At the DFT (r2SCAN) level, the Mn-Ir-Zn compound MnIr6Zn (P4/mmm) shows a size of the spin moment per manganese atom with spin-orbit interaction included of 3.23 Bohr magnetons.
At the r2SCAN+rVV10 level, the thallium cerium selenide Tl3CeSe3 (P21/m) shows a mean atomic volume of 33.2 Å3/atom.
According to DFT (r2SCAN), BaAg(CO3)2 (C2/c) has an average Ag Bader charge of 1.05 e, an average Ba Bader charge of 1.70 e, an average C Bader charge of 2.35 e and an average O Bader charge of -1.24 e.
At the DFT (r2SCAN) level, the Ba-Mg-Ag compound Ba4MgAg3 (Pmm2) shows a second-order elastic constant C11 of 28.8 GPa, a second-order elastic constant C12 of 16.5 GPa, a second-order elastic constant C13 of 15.1 GPa, a second-order elastic constant C22 of 33.4 GPa, a second-order elastic constant C23 of 16.5 GPa and a second-order elastic constant C33 of 23.3 GPa.